DFT results

crystal  symmetry  system  theory  remark  result
α-quartz SiO2  P3221  F on O's site next to a vacancy of Si, charge -2, spin 1/2, about C1 symmetry, nucleus: O with 2 Si at 1.61 to 1.81 Å, part of the defect, 3.88 Å from the atom with the most spin  DFT-HSE06  HSE06, which gave the structure, may spread the hole too far  principal ¹⁷O hyperfine value (smallest in size) 0.19 MHz; principal ¹⁷O hyperfine value (middle in size) -0.21 MHz; principal ¹⁷O hyperfine value (largest in size) 0.23 MHz; core-polarization part of the isotropic ¹⁷O hyperfine coupling -0.01 MHz
p(2×2) asymmetric-dimer reconstruction of clean Si(100)  -  O atom (bonded to C, and to Si of the surface; O-C 1.20 Å, O-surface Si 1.95 Å) of intact adsorbed Mo(CO)6, at a coverage of 0.85/nm²  r2SCAN ΔSCF on r2SCAN+rVV10 geometries  not checked against measurements; at best metastable, as a reacted form is lower; less sure, as electrons probably drifted into a level that the hole pulls down  core-level O 1s binding-energy shift (relative to O bonded to C in gaseous hexacarbonylmolybdenum) -1.05 eV; final-state (screening) part of the O 1s shift (relative to O bonded to C in gaseous hexacarbonylmolybdenum) -1.89 eV
otherwise H-terminated Si(110)  -  reaction SiH3CH3(g) → SiH2CH3* + H* (dissociative adsorption; SiH2CH3 goes to the Ge atom and H to the Si atom) at two bonded surface atoms (bare Si and bare Ge), 1.25 nm² supercell  transition-state theory on HSE06-D3(BJ)//r2SCAN+rVV10  r2SCAN+rVV10 missed its lab check on barriers  log10 of the rate of crossing the barrier in s⁻¹ (from the gas at 1 Torr, per free site, 400 °C) 1.9; log10 of the rate of crossing the barrier in s⁻¹ (from the gas at 1 Torr, per free site, 600 °C) 1.9; log10 of the rate of crossing the barrier in s⁻¹ (from the gas at 1 Torr, per free site, 800 °C) 1.9; log10 of the rate of crossing the barrier in s⁻¹ (from the gas at 1 Torr, per free site, 1000 °C) 2.0; log10 of the rate constant of crossing the barrier in s⁻¹ (from the adsorbed state, 400 °C) 8.8; log10 of the rate constant of crossing the barrier in s⁻¹ (from the adsorbed state, 600 °C) 9.6
La/W co-substituted rutile TiO$_2$ (2 La and 1 W per 8 f.u., each replacing one Ti)  -  minimum-energy configuration among those examined, symmetry P1, at zero applied stress  r2SCAN+rVV10  not checked against measurements; the rutile cell is partly reconstructed  mean bond length of La 2.484 Å; shortest bond of La 2.369 Å; effective coordination number of La 6.8; largest displacement of La from its ideal site 0.63 Å; mean bond length of Ti 1.877 Å; shortest bond of Ti 1.727 Å